compound & symmetry & system & theory & distance from Ni to its farthest first-shell neighbor [angstrom] & out-of-plane strain normal to (001) [%] \\
\hline
Fe$_7$Ni & Pmmm & biaxial ε$_∥$ = -2.25%, (001) plane & DFT-r2SCAN & 2.482 & 1.768 \\